Simulation summary

compound & symmetry & method & states at the Fermi level per eV per atom of its element (Y 4d) & states at the Fermi level per eV per atom of its element (C 2p) & states at the Fermi level per eV per atom of its element (O 2p) & states at the Fermi level per eV per atom of its element (N 2p) \\
\hline
Y6C2O2N & C2/m & DFT-r2SCAN & 0.34 & 0.051 & 0.026 & 0.022 \\